Simulation summary

a mean-field microkinetic model on RPBE//rev-vdW-DF2 (worse than guessing on published processes) predicts that thermal ALD of Rh on Rh(111) from Rh(CH2CHCH2)(CO)2, then H2 (doses: 10 Pa for 2 s then 100 Pa for 10 s, with 5 s purges) (remark: this model missed its lab check; the model has no sink for the precursor's carbon, so any that stays limits growth; self-limited growth, with solid C favoured) has a net number of Rh atoms deposited per unit area per cycle at 100 °C of 2.2 atoms/nm².
RPBE//rev-vdW-DF2 predicts that Al(C2H5)(CH3O)* → Al(CH3O)* + C2H5* on D0₂₃ ZrAl3(110) (Al-terminated) (remark: this method puts whole depositions too far uphill) has a ΔrE for separately adsorbed species of 0.74 eV.